First-principles data

[DFT (PBEsol)] GaAlPAs (Pmm2), -1% biaxial strain in the (001) plane: static dielectric constant ε0 = 12.4
[GW (G0W0@r²SCAN)] orthorhombic Al2BAs3 (Imm2, no. 44), strained +1.5% in shear between [001] and [100]: calculated bandgap = 1.49 eV